Computed values

* bare, unpassivated (10$\bar{1}$0) AlN, C atom (in C2H5; bonded to 2 H and C, and to Al of the surface) of reacted AlEt3 (split into C4H10Al (on Al and N) and C2H5 (on Al)), adsorption density 1.08 nm⁻²: r²SCAN ΔSCF on r²SCAN+rVV10 geometries (remark: not checked against measurements; other products may be lower) core-level C 1s binding-energy shift (relative to C bonded to 2 H, C and Al in gaseous AlEt3) -1.12 eV, initial-state part of the C 1s shift (relative to C bonded to 2 H, C and Al in gaseous AlEt3) 0.18 eV, final-state (screening) part of the C 1s shift (relative to C bonded to 2 H, C and Al in gaseous AlEt3) -1.30 eV
* OH-terminated α-cristobalite SiO$_{2}$(101) bearing 4.9 single Si–OH groups per square nanometer, C atom (in C5H14InO; bonded to 3 H and C; one of 2 alike) of reacted InMe2(OiPr) (turned into C5H14InO (with H from the slab, on O)), adsorption density 0.61 nm⁻²: r²SCAN ΔSCF on r²SCAN+rVV10 geometries (remark: not checked against measurements; other products may be lower) core-level C 1s binding-energy shift (relative to C bonded to 3 H and C in gaseous InMe2(OiPr), a mean over 2 such atoms) 0.72 eV, initial-state part of the C 1s shift (relative to C bonded to 3 H and C in gaseous InMe2(OiPr), a mean over 2 such atoms) 1.30 eV, final-state (screening) part of the C 1s shift (relative to C bonded to 3 H and C in gaseous InMe2(OiPr), a mean over 2 such atoms) -0.58 eV
* p(2×1)-O/Mo(110) (0.5 ML, threefold hollow), C atom (bonded to O and Ru, and to 3 Mo of the surface; one of 2 alike) of intact adsorbed tricarbonyl(1,3-cyclohexadiene)ruthenium, adsorption density 0.89 nm⁻²: PBEsol ΔSCF on r²SCAN+rVV10 geometries (remark: not checked against measurements; a bond of the surface opens) core-level C 1s binding-energy shift (relative to C bonded to O and Ru in gaseous Ru(chd)(CO)3, after adding the adsorbate-free surface's work function) -2.94 eV
* hydroxyl-covered monoclinic HfO$_{2}$($\bar{1}$11) with OH densities of 2.3 nm⁻² (terminal) and 2.3 nm⁻² (bridging), C atom (in C9H17HfN2O3; bonded to H, 2 C and Hf; one of 5 alike) of the adsorbed product of the step O-Hf(C5H5)(NMe2)2* + O3 → O-Hf(C5H5)(NMe2)(NMeCH2-OOOH)* (earlier: HfCp(NMe2)3 binds at O-H and loses NMe2 as HNMe2), adsorption density 0.76 nm⁻²: r²SCAN ΔSCF on r²SCAN+rVV10 geometries (remark: not checked against measurements; the product may have lower forms) core-level C 1s binding-energy shift (relative to C bonded to H, 2 C and Hf in gaseous HfCp(NMe2)3) -0.25 eV
* clean (111) surface of aluminum, C atom (in C8H13Pt; bonded to 3 H and C) of the adsorbed product of the step Pt(MeCp)Me3 → Pt(MeCp)Me2* + Me*, adsorption density 0.91 nm⁻²: RPBE ΔSCF on r²SCAN+rVV10 geometries (remark: not checked against measurements; the product may have lower forms; the hole is probably overscreened in this small cell; a charge-transfer final state, so the main line may lie higher) core-level C 1s binding-energy shift (relative to C bonded to 3 H and C in gaseous Pt(MeCp)Me3, after adding the adsorbate-free surface's work function) -1.13 eV
* W(110), with half a layer of O in threefold hollows (2×1), C atom (in CH3; bonded to 3 H, and to 3 W of the surface) of the adsorbed product of the step AlMe3 → AlMe2* + Me*, coverage 0.88 per nm²: RPBE ΔSCF on r²SCAN+rVV10 geometries (remark: not checked against measurements; the product may have lower forms) core-level C 1s binding-energy shift (relative to C bonded to 3 H and Al in gaseous AlMe3, after adding the adsorbate-free surface's work function) -0.58 eV
* amorphous Al$_{2}$O$_{3}$ bearing 7.2 OH groups per square nanometer, C atom (bonded to 3 H and N; one of 8 alike) of intact adsorbed Zr(NMe2)4, adsorption density 0.45 nm⁻²: r²SCAN ΔSCF on r²SCAN+rVV10 geometries (remark: not checked against measurements; one small patch, and a learned potential made the glass; the surface is metastable, as it has a lower form; at best metastable, as a reacted form is lower) core-level C 1s binding-energy shift (relative to C bonded to 3 H and N in gaseous Zr(NMe2)4, a mean over 8 such atoms) -0.41 eV, initial-state part of the C 1s shift (relative to C bonded to 3 H and N in gaseous Zr(NMe2)4, a mean over 8 such atoms) 0.38 eV, final-state (screening) part of the C 1s shift (relative to C bonded to 3 H and N in gaseous Zr(NMe2)4, a mean over 8 such atoms) -0.79 eV
* hydroxyl-covered monoclinic ZrO$_{2}$($\bar{1}$11) with a bridging OH density of 4.5 × 10¹⁴ cm⁻², C atom (bonded to 3 H and O; one of 3 alike) of intact adsorbed Si(nPr)(OMe)3, adsorption density 0.75 nm⁻²: HSE06 ΔSCF on r²SCAN+rVV10 geometries (remark: not checked against measurements; a bond of the surface opens) core-level C 1s binding-energy shift (relative to C bonded to 3 H and O in gaseous Si(nPr)(OMe)3, a mean over 3 such atoms) -0.44 eV
* bare, unpassivated (111) Cu$_{2}$O, C atom (in C3H7Cl2Si; bonded to 3 H and C) of reacted Si(nPr)Cl3 (split into C3H7Cl2Si (on Cu and O) and Cl (on Cu)), adsorption density 0.81 nm⁻²: PBEsol ΔSCF on r²SCAN+rVV10 geometries (remark: not checked against measurements; another termination may be more stable; the surface is metastable, as it has a lower form; includes a rearrangement of the slab; other products may be lower) core-level C 1s binding-energy shift (relative to C bonded to 3 H and C in gaseous Si(nPr)Cl3) -1.18 eV
* clean (0001) surface of hexagonal La$_{2}$O$_{3}$, C atom (bonded to O and 2 C, and to O of the surface) of intact adsorbed hexafluoroacetylacetone (enol), adsorption density 0.83 nm⁻²: r²SCAN ΔSCF on r²SCAN+rVV10 geometries (remark: not checked against measurements; a little less sure, as it converged slowly) core-level C 1s binding-energy shift (relative to C bonded to O and 2 C in gaseous Hhfac, 1.23, 1.43 and 1.54 Å from its heavy neighbours) -1.37 eV, final-state (screening) part of the C 1s shift (relative to C bonded to O and 2 C in gaseous Hhfac, 1.23, 1.43 and 1.54 Å from its heavy neighbours) -1.12 eV
* C (space group Fd$\bar{3}$m), aluminum on a lattice site complexed with nitrogen on a lattice site, charge -2, atom: C with 3 C at 1.51 to 1.52 Å and 1 Al at 1.87 Å, 1.9 Å from the defect: r²SCAN ΔSCF (remark: such values missed their lab check; one k-point can split like atoms by about 0.3 eV) core-level C 1s binding-energy shift (relative to the perfect crystal) -3.83 eV, initial-state part of the C 1s shift (relative to the perfect crystal) -3.94 eV, final-state (screening) part of the C 1s shift (relative to the perfect crystal) 0.11 eV
* bare RuAl(110), C atom (bonded to H and 2 C, and to Ru of the surface; one of 3 alike) of intact adsorbed CoCp2, coverage 1.00 per nm²: RPBE ΔSCF on r²SCAN+rVV10 geometries (remark: not checked against measurements; partly dissociated, with a bond stretched by over 18%; may be in another magnetic state; at best metastable, as a reacted form is lower) core-level C 1s binding-energy shift (relative to C bonded to 4 H in gaseous CH4, after adding the adsorbate-free surface's work function) -2.30 eV
* a-Si$_{3}$N$_{4}$ with 4.3 NH$_{2}$/nm² and 4.3 NH/nm², C atom (bonded to 3 H and N; C-N 1.46 Å) of intact adsorbed Hf(NMe2)4, adsorption density 0.86 nm⁻²: r²SCAN ΔSCF on r²SCAN+rVV10 geometries (remark: not checked against measurements; one small patch, and a learned potential made the glass; the surface is metastable, as it has a lower form; a bond of the surface opens) core-level C 1s binding-energy shift (relative to C bonded to 3 H and N in gaseous Hf(NMe2)4, a mean over 8 such atoms) -1.67 eV, initial-state part of the C 1s shift (relative to C bonded to 3 H and N in gaseous Hf(NMe2)4, a mean over 8 such atoms) -0.58 eV, final-state (screening) part of the C 1s shift (relative to C bonded to 3 H and N in gaseous Hf(NMe2)4, a mean over 8 such atoms) -1.09 eV
* pristine (010) facet of Pnma NiSi (smallest lattice constant b), C atom (bonded to H, 2 C and Ru, and to Ni of the surface) of intact adsorbed RuCp2, adsorption density 0.89 nm⁻²: r²SCAN ΔSCF on r²SCAN+rVV10 geometries (remark: not checked against measurements; the thin slab distorts; the surface is metastable, as it has a lower form; partly dissociated, with a bond stretched by over 18%) core-level C 1s binding-energy shift (relative to C bonded to H, 2 C and Ru in gaseous RuCp2, after adding the adsorbate-free surface's work function) -0.69 eV, initial-state part of the C 1s shift (relative to C bonded to H, 2 C and Ru in gaseous RuCp2, after adding the adsorbate-free surface's work function) 1.93 eV, final-state (screening) part of the C 1s shift (relative to C bonded to H, 2 C and Ru in gaseous RuCp2, after adding the adsorbate-free surface's work function) -2.62 eV
* 4H-SiC (space group P63mc), interstitial Rh, 4H polytype, charge -1, atom: C with 4 Si at 1.75 to 2.03 Å and 1 Rh at 2.07 Å, 2.1 Å from the defect: r²SCAN ΔSCF (remark: such values missed their lab check) core-level C 1s binding-energy shift (relative to the same site in the perfect crystal) -0.53 eV, core-level C 1s binding-energy shift (relative to the mean over C's sites in the perfect crystal) -0.50 eV, initial-state part of the C 1s shift (relative to the same site in the perfect crystal) -0.20 eV, final-state (screening) part of the C 1s shift (relative to the same site in the perfect crystal) -0.33 eV
* bare C54-TiSi2(001), C atom (in C9H17N2Zr; bonded to 3 H and N; one of 4 alike) of reacted ZrCp(NMe2)3 (split into C9H17N2Zr (on Si and Ti) and C2H6N (on Ti)), coverage 0.64 per nm²: PBEsol ΔSCF on r²SCAN+rVV10 geometries (remark: not checked against measurements; the thin slab distorts; the surface is metastable, as it has a lower form; other products may be lower) core-level C 1s binding-energy shift (relative to C bonded to 3 H and N in gaseous ZrCp(NMe2)3, after adding the adsorbate-free surface's work function) -1.50 eV